Simulation summary

With r2SCAN, we obtain for a Ga atom (bonded to 4 O; 1.82 Å from the defect) at an O vacancy (charge +2; the missing O was bonded to 2 Ga and 1 Zn; nearest metals Ga at 1.8 Å, Zn at 2.0 Å, Ga at 2.7 Å, Zn at 3.0 Å and Zn at 3.5 Å) in In-Ga-Zn oxide (amorphous, 1:3:6 metal atomic ratio) (remark: not checked against measurements; a learned potential made the glass; includes a lasting rearrangement of the glass; without the cell's charged background, about 0.2 eV higher per unit of positive charge; with the core hole its sign may differ) an initial-state Ga 1s core-level shift (CLS) from the mean Ga binding energy in the defect-free film of -0.10 eV and an initial-state ΔBE(Ga 1s) vs. the same atom without the defect of -0.01 eV.